Computed values

| crystal | space group | method | bulk modulus K [GPa] |
|---|---|---|---|
| BiSb₃P₄Te₄ | P1 | r2SCAN+D3(BJ) | 17 |